DFT results

Compound, System, Method, Remark, ε∞ along a, ion-clamped dielectric constant along b, Optical permittivity ε∞ along c
Zn/La co-doped CaTiO3 perovskite (1 Zn replacing Ti and 2 La replacing Ca per 8 f.u.), "lowest-energy config. found, stress = 0, SG P1, pseudocubic a ≤ b ≤ c", PBEsol on r2SCAN+rVV10 geometries, this method missed its lab check, 5.97, 5.89, 5.88
coherent periodic TiO2/SnO2 multilayer in the anatase structure with (100)-oriented layers, "3 and 1 cation planes in turn, stress-free, space group Pmma, the ideal anatase cell's axes", LDA, the same calculation in PBEsol on the r2SCAN+rVV10 structure missed its lab check, 6.07, 5.79, 5.60